HISS predicts that tetragonal CdHg₄Se₂Te₃ (space group I4̄m2, #119) has a mean electron mass of 0.03 m_e.
DFT-LDA predicts that trigonal Al₄As₃In₂P₃ (space group P3m1, #156) has a mean electron mass of 0.36 m_e.